Calculations on LiFeF4 (Cmmm, No. 65) (-0.8% uniaxial deformation along [100]) with MACE-MPA-0 (machine-learned potential) (remark: doubtful: it relaxed to a cell whose proportions differ from the given one's by over 8%) yield a maximum phonon frequency at Γ (simulation cell) of 489.3 cm⁻¹, a ΔE vs. the undeformed cell of 0.388 meV/atom and a stress along the uniaxial loading direction (positive for tension) of -1.302 GPa.